DFT results

According to DFT (r2SCAN), Fe21Pd7N6 in R-3 has a largest atom-resolved magnetic moment of 2.84 Bohr magnetons, a spontaneous magnetization of 1.83 T, an unsigned degree of spin polarisation at E$_F$ of 83 % and an energy advantage of parallel spin alignment over the best alternative arrangement of 57 meV per magnetic atom.
At the DFT (r2SCAN) level, BaAlO$_2$(O$_2$) in C222$_1$ (remark: the magnetic order is undecided) shows a largest atom-resolved magnetic moment of 0.33 Bohr magnetons, a spontaneous magnetization of 0.14 T and an energy advantage of parallel spin alignment over the best alternative arrangement of 0.0 meV per magnetic atom.
According to DFT (r2SCAN), Ti$_2$Co$_2$NiCuInGa in Pmm2 has a largest atom-resolved magnetic moment of 1.46 Bohr magnetons, a spontaneous magnetization of 0.30 T, an unsigned degree of spin polarisation at E$_F$ of 16 % and an energy advantage of parallel spin alignment over the best alternative arrangement of 10 meV per magnetic atom.
According to DFT (r2SCAN), Li2MnN2 in Ibam has a largest atom-resolved magnetic moment of 1.55 Bohr magnetons, a spontaneous magnetization of 0.00 T and an energy advantage of parallel spin alignment over the best alternative arrangement of -252.1 meV per magnetic atom.
At the DFT (r2SCAN) level, the strontium vanadium oxide SrVO$_3$ in P-3m1 (remark: the magnetic order is undecided) shows a largest atom-resolved magnetic moment of 0.93 Bohr magnetons, a spontaneous magnetization of 0.20 T, an unsigned degree of spin polarisation at E$_F$ of 99 % and an energy advantage of parallel spin alignment over the best alternative arrangement of 0.0 meV per magnetic atom.
According to r2SCAN+rVV10, CrHfNSe$_2$ in P2$_1$/m (remark: the magnetic order is undecided) has a largest atom-resolved magnetic moment of 3.08 Bohr magnetons, a spontaneous magnetization of 0.40 T, an unsigned degree of spin polarisation at E$_F$ of 98 % and an energy advantage of parallel spin alignment over the best alternative arrangement of 0.0 meV per magnetic atom.
At the r2SCAN+rVV10 level, the bismuth molybdenum oxide BiMoO$_4$ in P2$_1$/c shows a largest atom-resolved magnetic moment of 0.07 Bohr magnetons, a spontaneous magnetization of 0.01 T and an unsigned degree of spin polarisation at E$_F$ of 26 %.
According to r2SCAN+rVV10, the manganese tantalum telluride MnTaTe$_2$ in P3m1 (remark: the magnetic order is undecided) has a largest atom-resolved magnetic moment of 2.82 Bohr magnetons, a spontaneous magnetization of 0.22 T, an unsigned degree of spin polarisation at E$_F$ of 70 % and an energy advantage of parallel spin alignment over the best alternative arrangement of 0.0 meV per magnetic atom.
At the DFT (r2SCAN) level, the calcium lutetium cobalt carbide CaLuCo$_2$C$_2$ in P-4m2 shows a largest atom-resolved magnetic moment of 1.45 Bohr magnetons, a spontaneous magnetization of 0.00 T, an unsigned degree of spin polarisation at E$_F$ of 0.00 % and an energy advantage of parallel spin alignment over the best alternative arrangement of -59.4 meV per magnetic atom.
At the DFT (r2SCAN) level, the radium osmium oxide RaOs$_2$O$_6$ in P-1 shows a largest atom-resolved magnetic moment of 0.95 Bohr magnetons and a spontaneous magnetization of 0.00 T.
According to r2SCAN+rVV10, the chromium tin telluride Cr$_2$SnTe$_5$ in R-3m has a largest atom-resolved magnetic moment of 3.18 Bohr magnetons, a spontaneous magnetization of 0.00 T, an unsigned degree of spin polarisation at E$_F$ of 0.00 % and an energy advantage of parallel spin alignment over the best alternative arrangement of -13 meV per magnetic atom.
At the DFT (r2SCAN) level, the strontium scandium oxide Sr$_4$ScO$_5$ in C2/m (remark: the magnetic order is undecided) shows a largest atom-resolved magnetic moment of 0.01 Bohr magnetons, a spontaneous magnetization of 0.02 T and an unsigned degree of spin polarisation at E$_F$ of 38 %.